Simulation summary

Task: estimate the PBE+D3 result for GeTe<sub>2</sub> (P4<sub>2</sub>/nmc).
Answer: density of states within about 0.2 eV of the Fermi level 0.458 states/eV per atom

Task: estimate the AM05 result for TiBO<sub>3</sub> (R-3c) (lattice fixed to that of LuBO<sub>3</sub>).
Answer: density of states within about 0.2 eV of the Fermi level 0.851 states/eV per atom, spin polarisation near the Fermi level 100 % and largest spin moment on one atom 0.990 μB

Task: estimate the PBEsol result for InSe (P63mc).
Answer: density of states within about 0.2 eV of the Fermi level 0.400 states/eV per atom and energy relative to the I4/mcm structure 136.4 meV/atom

Q: What does SCAN give for LaPd5 (P6/mmm) (-3% biaxial strain in the (0001) plane)?
A: The density of states within about 0.2 eV of the Fermi level is 0.654 states/eV per atom, the energy relative to the unstrained cell is 27.42 meV/atom and the mean in-plane stress, positive in tension is -9.014 GPa.